rev-vdW-DF2//r2SCAN+rVV10 predicts that bis(tert-butylimido)bis(dimethylamido)molybdenum adsorbed on a full inhibitor layer of butylphosphonic acid (bound by BuPO3H2 + OH* → PC4H10O3* + H2O; 5.4 per nm²) on amorphous Al2O3 with 7.2×10¹⁴ OH/cm² (A = 1.11 nm² per cell) (remark: not checked against measurements; crowded by its periodic images; one patch of a glass that a learned potential made; the reference layer relaxed to a lower form; the slab has a lower form) has a molecular adsorption energy (negative if bound) of -0.72 eV.